DFT results

crystal & symmetry & case & method & result \\
\hline
Os3As2P4 & Pmn21 & - & r2SCAN & shear modulus 157 GPa; Young's modulus E 375 GPa \\
yttrium manganese ruthenium oxide Y2MnRuO7 & Imma & - & r2SCAN+U & largest local moment 2.91 Bohr magnetons; μ_0M 0.09 T; unsigned degree of spin polarisation at E_F 100 %; energy by which FM order is favored over the best competing order -66 meV per magnetic atom \\
TlSe-type thallium indium diselenide & - & - & r2SCAN+rVV10 & shear modulus 16 GPa; Young's modulus E 42 GPa \\
AsN3S20Cl4 & P1 & - & r2SCAN & mass per unit volume 1.77 g/cm3; signed distance to the hull of all other phases (positive above) 129 meV/atom; cohesive energy 2.92 eV/atom \\
Zr2Hg3Ge2Te2 & I4/mmm & - & r2SCAN & volume per atom 24.6 Å³/atom \\
orthorhombic cesium tin bromide & - & - & r2SCAN+rVV10 & enthalpy of formation -1.36 eV/atom \\
zinc aluminum telluride & I-42m & - & HSE06 & computed band gap 2.24 eV \\
Ba2HgCdO4 & P4/mmm & - & r2SCAN & enthalpy of formation -1.81 eV/atom \\
Sm4Bi3 intermetallic & I-43d & - & PBEsol & energy to promote an f electron to empty band states (Hubbard-I limit) 5.7 eV \\
Mn2SiO4 & I-42d & double counting: following, kelvin: 600 & PBEsol+DMFT at 600 K, paramagnetic & computed energy gap of the paramagnetic state from dynamical mean-field theory 4.1 eV; DMFT long-time local moment along one axis in the paramagnetic state, maximum over sites 4.8 Bohr magnetons; maximum DMFT instantaneous local moment √⟨m_z²⟩ 4.86 Bohr magnetons \\
cesium bismuth gold fluoride Cs2BiAuF6 & Fm-3m & - & r2SCAN+rVV10 & volume per atom 20.5 Å³/atom \\
Cs2Tl3I5Br2 & Amm2 & - & r2SCAN+rVV10 & computed band gap 0.95 eV \\
iron technetium oxide FeTcO4 & C2/m & - & r2SCAN+U & net spin moment 0.67 Bohr magnetons per atom \\
K2NaVO4 & P21/m & - & HSE06 & computed smallest direct band-gap energy E_g,dir 5.66 eV \\
NaMn2AsS & I4mm & - & r2SCAN & largest altermagnetic band splitting 0.63 eV; avg. altermagnetic splitting ΔE_avg 0.310 eV; energy of the lowest non-altermagnetic order relative to the lowest altermagnetic order 3.4 meV per magnetic atom \\
yttrium beryllium sulfide Y2Be2S & R-3m & - & r2SCAN & net spin moment 0.00 Bohr magnetons per atom \\